Calculated properties

1T-tantalum disulphide, two-dimensional (2D) nanosheet, 1 layer by MACE-MPA-0 (machine-learned potential) (remark: doubtful: it includes the strain energy of another functional's geometry) -> formation energy -1.03 eV atom⁻¹